Computed values

Formula & Symmetry & Theory & Density [g/cm³] & States at Fermi level [per eV per atom] \\
\hline
GaNi2O4 & Imma, #74 & r2SCAN+U & 5.92 & 0.259 \\